FeRh3 [I4/mmm] by r2SCAN meta-GGA -> formation energy -0.10 eV per atom
Ag2Cl9MnRb3 [P-3m1] by r²SCAN+U+rVV10 -> formation energy -1.50 eV per atom
Ba11Bi10 [I4/mmm] by r²SCAN+rVV10 -> formation energy -1.13 eV per atom
HO4RbS [Pc] by r2SCAN meta-GGA -> formation energy -1.67 eV per atom [measured: HO4RbS (P21/c): formation enthalpy -1145.2 kJ/mol (298 K)]